* PdSn2(1 1 0) surface (Fm-3m, No. 225): PBEsol surface energy 0.74 J/m2
* Sc3GaO6 (R-3), (21-31) surface: r2SCAN surface energy 1.40 J/m2
* cobalt mononitride(2 0 1) surface (P4_2/mnm, No. 136): r2SCAN surface energy 1.36 J/m2
* Se2S (C2), (111) surface: r²SCAN+rVV10 surface energy 0.26 J/m2
* PbLa7GaAl7O24(1 1 1) surface (P1, No. 1): r2SCAN (remark: may be polar) surface energy 1.57 J/m2
* ZrWGe4(11-22) surface (P6_422, No. 181): r2SCAN surface energy 1.24 J/m2
* SnGe2O6(1 0 0) surface (P4_2/mnm, No. 136): r2SCAN surface energy 1.18 J/m2
* BeGa2SiN4(1 1 2) surface (I-42m, No. 121): r2SCAN (remark: may be polar) surface energy 2.81 J/m2
* Co2BeAl(1 0 0) surface (Fm-3m, No. 225), no spin: PBEsol surface energy 3.01 J/m2
* tungsten pentoxide(3 3 1) surface (C2/c, No. 15): r2SCAN surface energy 1.21 J/m2
* Rb2MgSnO4 (I-4), (112) surface: r2SCAN surface energy 0.74 J/m2
* Cu11S9(0001) surface (R3m, No. 160): r2SCAN surface energy 0.23 J/m2
* FeW4(N2)2(N3)22Br(0 1 0) surface (P1, No. 1): r²SCAN+rVV10 (remark: perhaps lowered by a distortion) surface energy 0.18 J/m2
* Sr7Mg2Sb2Te6 (P-3m1), (10-11) surface: r²SCAN+rVV10 surface energy 0.60 J/m2
* Zn3SbTe2(0 2 1) surface (Cmc2_1, No. 36): r²SCAN+rVV10 surface energy 0.40 J/m2
* ordered Ga0.25Al0.75Te(11-20) surface (P3m1, No. 156): r²SCAN+rVV10 surface energy 0.69 J/m2